ullmannite-type IrSbSe
functional: GW (G₀W₀@r²SCAN)
calculated lowest direct bandgap: 1.865 eV